Simulation summary

With r²SCAN molecular dynamics, we obtain for the recoil ejection of H from the surface of GaAs(100)-(2×2), ending in As dimers with one H each (3.245 eV primary knock-on atom H in the topmost position, 1 H–As bond to the slab, directed along the normal toward vacuum, 1.28 nm² cell, 0 K, one simulation) a peak restoring force on H of 2.87 eV/Å, a hydrogen height increase Δh at peak force of 0.53 angstrom, a polar emission angle as the H comes clear of the surface of 19 degrees, an in-plane E_k of the H recoil as it escapes the surface of 0.02 eV, a kinetic energy E_k of the slab as the hydrogen atom comes free of the surface of 0.02 eV and a maximum substrate atom displacement at the moment of H escape of 0.03 angstrom.
With r²SCAN molecular dynamics, we obtain for the recoil ejection of H from the surface of (100)-oriented Si0.5Ge0.5 (2×1 surface reconstruction, termination of 1 H/dimer atom) (50° off-normal (outward) kick at a random open azimuth to the topmost H with 1 H-Ge bond to the surface, 4.046 eV, one trajectory, 1.22 nm² cell, 0 K) a peak restoring force on H of 2.36 eV/Å, a hydrogen height increase Δh at peak force of 0.39 angstrom, a polar emission angle as the H comes clear of the surface of 79 degrees, an in-plane E_k of the H recoil as it escapes the surface of 0.82 eV, a kinetic energy E_k of the slab as the hydrogen atom comes free of the surface of 0.02 eV and a maximum substrate atom displacement at the moment of H escape of 0.10 angstrom.